| crystal | symmetry | case | functional | remark | result |
|---|---|---|---|---|---|
| Ti4Nb4Zn | I4/mmm | (100) surface, 14.0 Å film | r²SCAN | - | mean distance to the nearest neighbour 2.755 Å; distance between the film's outermost nuclei 12.41 Å; shortest distance between two atoms 2.718 Å |
| Y<sub>2</sub>PTe | R-3m, No. 166 | neutral point defect v<sub>Te</sub>, 28-atom cell, chemical potentials of the pure elements | PBEsol | - | formation energy 3.58 eV |
| ReWSSe<sub>3</sub> | Pmn2<sub>1</sub>, No. 31 | free-standing 2D crystal, 1 layer thick | TM | doubtful: it includes the strain energy of another functional's geometry | formation energy -0.39 eV per atom |
| Pb<sub>2</sub>MgSSe<sub>2</sub> | Imm2, No. 44 | - | r²SCAN | - | mean electron effective mass 0.24 electron masses |
| InAsS4 | I-4 | Cd substituting for In, 1 in 5 | HSE06 | doubtful: it includes the strain energy of another functional's geometry | substitution energy 1.98 eV |
| Fe<sub>2</sub>P<sub>2</sub>O<sub>7</sub> | - | (010)-cut slab, approximately 12 Å thick | PBEsol | - | net magnetic moment 0.73 μB per atom |
| Lu<sub>2</sub>SbPO<sub>8</sub> | P-42m, No. 111 | - | r2SCAN+rVV10 | doubtful: the cell and its end members may not have kept one structure | energy of mixing from LuPO4 and LuSbO4 in the P4/nbm structure 43.68 meV/atom |
| InAg<sub>2</sub>Mg(110) | Fm-3m, No. 225 | slab thickness = 7.0 Å | MS-B86bl | doubtful: it includes the strain energy of another functional's geometry | surface energy 0.73 J/m² |
| RbLiTeCl6 | P312 | - | HSE06 | - | computed widest gap near the Fermi level 3.910 eV; computed gap between filled and empty levels 3.910 eV |
| KH<sub>4</sub>MnO<sub>2</sub>Cl<sub>3</sub> | P-1, No. 2 | - | LDA | - | largest spin moment on one atom 4.789 μB |
| SnSi5 | P3m1 | As substituting for Si (site 5 of 10), 1 in 30 | r²SCAN | - | density of states within about 0.4 eV of the Fermi level 0.133 states/eV per atom |
| CuS2 | R-3m | neutral S-on-Cu antisite, 24-atom cell, Cu-rich | LDA | doubtful: it includes the strain energy of another functional's geometry | formation energy 2.21 eV |